{"formula": "rutile SnO2", "sg": "P42/mnm", "case": "Ni on Sn's site, neutral, 1e20 defects/cm³, 300 K, relaxation-time approximation", "xc": "r2SCAN + T-matrix and Boltzmann transport", "remark": "this method missed its lab check", "frequency up to which the spectral thermal conductivity integrates to 50% of κ_lat [THz]": 2.7, "phonon mean free path Λ corresponding to a normalized cumulative thermal conductivity of 50% [nm]": 91}
{"formula": "Si(111), with one H on each top Si atom", "case": "band of the umbrella of CH3 bonded to C (3 modes per cell) at the reacting site after the step Si-H* + Hf(NEtMe)4 → Si-Hf(NEtMe)3* + HNEtMe, 1.2 nm² cell", "xc": "DFT (PBEsol)", "remark": "the product may have lower forms", "intensity-weighted mean harmonic frequency [1/cm]": 1324}